LuGeTe3 [P-31m] by r²SCAN+D3(BJ) (remark: without LO-TO splitting) => ω_max(Γ) 296 cm⁻¹
IrSnSe4 [C2/m], +1.6% biaxial strain in the (100) plane, other dimensions held by r²SCAN+D3(BJ) (remark: without LO-TO splitting) => ω_max(Γ) 212 cm⁻¹
orthorhombic Cu₂S₃Si [Cmc2₁] by PBEsol (remark: without LO-TO splitting) => ω_max(Γ) 542 cm⁻¹
tetragonal GeS₂ [I4̄2d], (110) plane strained biaxially by +2.4% by AM05 (remark: without LO-TO splitting) => ω_max(Γ) 390 cm⁻¹
cubic AlNi₂Ta [Fm3̄m], +1% biaxial strain in (001), no Poisson relaxation by HSE06 (remark: without LO-TO splitting) => ω_max(Γ) 296 cm⁻¹
Ba2ZrSnO6 [I4/m] by PBEsol (remark: without LO-TO splitting) => ω_max(Γ) 770 cm⁻¹
rhombohedral AsAuBa₂ [R3̄m] by HSE06 (remark: without LO-TO splitting) => ω_max(Γ) 129 cm⁻¹
hexagonal Pd2Ge [P-62m], +3% biaxial strain in the (0001) plane by SevenNet-l3i5 (machine-learned potential) (remark: without LO-TO splitting) => ω_max(Γ) 203 cm⁻¹
hexagonal SeTi [P6₃/mmc], -1% strain applied along the [0001] axis by HSE06 (remark: without LO-TO splitting) => ω_max(Γ) 285 cm⁻¹
In3AlSe6 [R3], on the lattice of In3AlS6 by r2SCAN (remark: without LO-TO splitting) => ω_max(Γ) 352 cm⁻¹
tetragonal K₂Se₄TlV [I4̄2m], pressurized to 1 GPa by PBEsol (remark: without LO-TO splitting) => ω_max(Γ) 375 cm⁻¹
Cs2SrFeO6 [Fm-3m] by PBEsol (remark: not the ground state; doubtful; without LO-TO splitting) => ω_max(Γ) 651 cm⁻¹
trigonal Al₃Co₂ [P3̄m1] by optB88-vdW (remark: without LO-TO splitting) => ω_max(Γ) 375 cm⁻¹
monoclinic AlBa₂Zn₃ [Cm] by PBEsol (remark: without LO-TO splitting) => ω_max(Γ) 243 cm⁻¹
Ti3Ru [Fm-3m] by MACE-MPA-0 (machine-learned potential) (remark: without LO-TO splitting) => ω_max(Γ) 203 cm⁻¹
orthorhombic S₃Ti [Cmcm], (010) plane strained biaxially by +1.5% by GFN1-xTB (tight binding) (remark: doubtful: it relaxed to a cell whose proportions differ from the given one's by over 8%; without LO-TO splitting) => ω_max(Γ) 502 cm⁻¹; vs measured: unstrained S3Ti (P21/m): highest zone-centre phonon 562 cm⁻¹ (298 K, Ag mode, Raman)
tetragonal ordered Hf₀.₇₅Zr₀.₂₅O₂ [P4̄m2], (100) plane strained biaxially by -0.75% by PBEsol (remark: without LO-TO splitting) => ω_max(Γ) 663 cm⁻¹
cubic AuIn₂ [Fm3̄m], uniaxial [111] strain of +1.6%, laterally clamped by PBEsol (remark: without LO-TO splitting) => ω_max(Γ) 116 cm⁻¹
monoclinic BiGa₃Se₄Te₂ [Cm], with the lattice vectors of BiSb₃Se₄Te₂ by r²SCAN+rVV10 (remark: without LO-TO splitting) => ω_max(Γ) 253 cm⁻¹
MgCdO2 [R3m] by PBEsol (remark: without LO-TO splitting) => ω_max(Γ) 549 cm⁻¹
VB3 [R-3m] by r2SCAN (remark: without LO-TO splitting) => ω_max(Γ) 941 cm⁻¹
B19 AuTi, (100) plane strained biaxially by -1% by HSE06 (remark: without LO-TO splitting) => ω_max(Γ) 231 cm⁻¹
rhombohedral MgTe [R3̄m], -3% strain applied along the [112̄0] axis by rev-vdW-DF2 (remark: without LO-TO splitting) => ω_max(Γ) 257 cm⁻¹
Ga2SiSe [I-42d] by r2SCAN (remark: without LO-TO splitting) => ω_max(Γ) 411 cm⁻¹
monoclinic ordered HgSe₀.₅S₀.₂₅Te₀.₂₅ [Pm], with the lattice vectors of Cd₄Se₂STe by PET-OMat-S (machine-learned potential) (remark: without LO-TO splitting) => ω_max(Γ) 231 cm⁻¹
rhombohedral Ga₇P₄Sb₃ [R3m] by PET-OMAD-S (machine-learned potential) (remark: without LO-TO splitting) => ω_max(Γ) 355 cm⁻¹
cubic F₆GaY [Fm3̄m], (001) plane strained biaxially by -2% by PBEsol (remark: without LO-TO splitting) => ω_max(Γ) 684 cm⁻¹
trigonal AuGa₃Sc₂ [P3m1] by r2SCAN (remark: without LO-TO splitting) => ω_max(Γ) 246 cm⁻¹
monoclinic FMgO₂Sb [P2₁/m] by rVV10 (remark: without LO-TO splitting) => ω_max(Γ) 638 cm⁻¹
tetragonal ordered Mg₀.₅Hg₀.₅Se [P4̄m2], (001) plane strained biaxially by +1.2% by r2SCAN (remark: without LO-TO splitting) => ω_max(Γ) 279 cm⁻¹
tetragonal Co₂CuTi₃ [P4/mmm], (001) plane strained biaxially by -1.5% by r2SCAN (remark: without LO-TO splitting) => ω_max(Γ) 297 cm⁻¹
rhombohedral Bi₂Ge₃SeTe₅ [R3m] by r²SCAN+rVV10 (remark: without LO-TO splitting) => ω_max(Γ) 195 cm⁻¹